Computed values

| Crystal | Space group | System | Theory | Remark | Result |
|---|---|---|---|---|---|
| rhombohedral Hf2V3Fe | R-3m | - | SOGGA | - | density of electronic states g(E) within roughly 0.4 eV on either side of the Fermi level 1.016 states/eV per atom |
| Rh3Ni2CuAl6 | C2/m | - | PBEsol | - | Debye characteristic temperature from elastic data 432.8 K |
| Sr3ScTa2O9 | P-3m1 | - | r²SCAN+SOC | - | density of electronic states g(E) within roughly 0.4 eV on either side of the Fermi level 0.186 states/eV per atom |
| tetragonal TaV2Ga | P4/mmm | Si at the Ga position (Si_Ga), 1/8 substitution | HSE06 | - | substitution energy -0.7 eV |
| InGa2P3 | Pmn21 | neutral In-on-Ga antisite (site 2 of 2), 24-atom cell, from the pure elements | LDA | doubtful: it includes the strain energy of another functional's geometry | energy of formation 0.4 eV |
| YAg2Al2 | Cmme | Zn substituting for Al (5-fold site), 1 in 12 | r2SCAN | - | length of lattice vector a 6.006 Å; unit cell dimension b 6.051 Å; lattice parameter c 10.87 Å; average of the 5 shortest interatomic distances from the doping site 2.585 Å; ΔV/V (per-atom volumes) -0.098 % |
| monoclinic Mg6S5Se(010) surface | C2/m | 11.1-Å-thick slab | r2SCAN | - | E_surf 1.1 J m-2 |
| rhombohedral CaTiF6 | R-3 | vanadium at the Ti position, 1/4 substitution | mBEEF | - | largest atomic spin magnetic moment 1.030 Bohr magnetons |
| MgNi2Si2 | - | (100) film, about 11 Å thick (on the ordered crystal's own axes), with Cd for the outermost Mg | HSE06 | - | WF 4.8 eV |
| tetragonal YCoSi | P4/nmm | - | LDA | - | density of electronic states g(E) within roughly 0.4 eV on either side of the Fermi level 0.889 states/eV per atom |
| CaPtAl2 | - | (11-20) film, about 9 Å thick (on the ordered crystal's own axes), with In for the outermost Al | HSE06 | - | density of electronic states g(E) within roughly 0.2 eV on either side of the Fermi level 0.421 states/eV per atom |
| monoclinic Pd2PtZn2O8 | C2/m | - | HSE06 | - | computed energy gap 2.5 eV |
| monoclinic CuMnBiSe3 | P21/m | - | PBEsol | not the ground state | bulk modulus B 54 GPa |
| hexagonal NbV2 | P63/mmc | Ti at the vanadium position (Ti_V) (6-fold site), 1/24 substitution | SevenNet-0 (machine-learned potential) | - | substitution energy 0.3 eV |
| monoclinic Sr2InSn | P21/m | - | r2SCAN | - | length of lattice vector a 6.637 Å; unit cell dimension b 4.676 Å; lattice parameter c 9.645 Å; density 4.762 g/cm3; mean nearest-neighbour distance 3.226 Å; β angle of the conventional unit cell 107.8 degrees |
| hexagonal Hf2TiAl3(10-10) surface | P63/mmc | 13.9-Å-thick slab | r²SCAN+SOC | - | density of electronic states g(E) within roughly 0.2 eV on either side of the Fermi level 0.889 states/eV per atom |
| Mg2Sc2Zr | - | thin (001)-oriented layer, about 11 Å thick, orientation given in the ordered crystal's axes, with mercury in place of the outermost magnesium | HSE06 | - | computed energy gap 0.0 eV |
| rhombohedral IrTe6I3 | R-3c | - | PBE0 | - | computed max. energy gap near EF 2.149 eV; computed occupied-unoccupied gap 2.149 eV |
| orthorhombic TiIrGe | Pnma | - | HSE06 | - | heat of formation -0.9 eV/atom |
| trigonal Si11C | P3m1 | B at the C position (B_C), 1/4 substitution | r2SCAN | - | substitution energy -1.0 eV |
| tetragonal SrCoSi(100) surface | P4/nmm | 5.8-Å-thick slab | PBEsol | - | E_surf 1.2 J m-2 |
| Na2ScAgF6 | R3 | Cl substituting for F (4-fold site), 1 in 24 | r2SCAN | - | substitution energy 2.3 eV |
| trigonal Mg3Y3RhCuZn | P3 | neutral Y-site vacancy (V_Y), supercell size: 27 atoms | r2SCAN | - | mean radial displacement of the defect's first coordination shell (positive outward) -0.050 Å; largest atomic shift in the host crystal 0.411 Å |
| cubic VRhSb | F-43m | - | HSE06 | - | total magnetic moment per atom 0.4 Bohr magnetons per atom |
| WAl4 | Cm | - | r2SCAN | - | length of lattice vector a 5.243 Å; unit cell dimension b 17.69 Å; lattice parameter c 5.201 Å |
| monoclinic HfMo2O8 | C2/c | - | HLE16 | - | computed max. energy gap near EF 2.871 eV; computed occupied-unoccupied gap 2.871 eV |
| trigonal MnFeCoNi(11-20) surface | P3m1 | 7.3-Å-thick slab | PBEsol | doubtful: the cells may differ in a second way, such as a distortion that only some of them made, so their differences needn't come from the stated change | mean nearest-neighbour distance 2.355 Å; film thickness measured between the outermost atomic centers 6.364 Å |
| orthorhombic LaGa2Al4(100) surface | Cmmm | 8.5-Å-thick slab | HSE06 | - | WF 4.0 eV |
| tetragonal La2Zn4SnGe3 | P-4m2 | neutral Ge-site vacancy (V_Ge) (5-fold site), 30-atom simulation cell, with respect to the elemental phases | r2SCAN | - | energy of formation 0.1 eV |
| Pd3Ni | I4/mmm | - | PBEsol | - | cell volume per atom 14 Å3/atom |
| TiTaPt2Cu4 | Pmm2 | - | PET-OMat-S (machine-learned potential) | - | cell volume per atom 14 Å3/atom |
| monoclinic Te4BiAs3Cl4 | Cm | - | r²SCAN+D3(BJ) | - | cell volume per atom 28 Å3/atom |